Computed values

karrooite (Ti₂MgO₅) (#63), ε_biax = +2% in the (100) plane by DFT-PBEsol → E_strained − E_unstrained 6.808 meV per atom, mean in-plane stress (negative in compression) 4.768 GPa
Al₂Co₄NbTi (#25), +2% [001] uniaxial strain by DFT-PBEsol → largest Ti–ligand distance in the first coordination shell 2.755 Å, mean strain normal to the load axis -0.754 %
Mo₂NbTa (#47), sheared by +3% between the [010] and [001] axes by DFT (LDA) → calculated bandgap 0.00 eV
Cu by DFT-PBE → elastic constant C44 77.16 GPa [expt.: C44 = 75.7 GPa (fcc)]
Ti₂SrBaO₆ (#6) by DFT-PBEsol (remark: doubtful) → mh* (harmonic average over directions) 1.215 mₑ
YFe2NiGa6 (Pmmn) by DFT-PBE → formation energy per atom -0.36 eV per atom
CaLi₄N₂ (#141), ε_biax = +1.2% in the (001) plane by DFT-PBEsol → lattice parameter a 3.783 Å, unit cell dimension c 25.17 Å, mass per unit volume 1.767 g/cc, mean nearest-neighbor separation 2.026 Å, minimum first-shell distance around Li 1.892 Å, largest Li–ligand distance in the first coordination shell 2.166 Å
Mo₂S₃Se (#156) by rVV10 → softest optical mode frequency at q = 0 (negative if unstable) 30.27 cm-1
TaLuO₄ (#115), 15 GPa by DFT-PBEsol → softest optical mode frequency at q = 0 (negative if unstable) -92.80 cm-1
SnMgN₂ (#156) by DFT-PBE → V/N 14.4 A^3/atom
GaP (P-6m2) by rev-vdW-DF2 → formation energy per atom 0.04 eV per atom [expt.: GaP (cubic, F-43m): formation enthalpy = -102 kJ/mol]
GaInTe₂ (#140) by DFT-r2SCAN → V/N 30.9 A^3/atom
orthorhombic tridymite (SiO₂) (#20), +4.5% [010] uniaxial strain by revPBE → calculated bandgap 5.72 eV [expt.: unstrained SiO2 (phase not stated): band gap = 9.0 eV (indirect)]
Ag₂Cd (#227) by DFT-PBE → mass per unit volume 9.013 g/cc, mean nearest-neighbor separation 2.935 Å, lattice parameter a 7.850 Å, Cd-site bond length averaged over the 16 nearest neighbours 3.290 Å
Cu₆Pt (#166) by GFN1-xTB (tight binding) → V/N 14.5 A^3/atom
zinc-blende SiGe (#216) by DFT-PBEsol → V/N 21.4 A^3/atom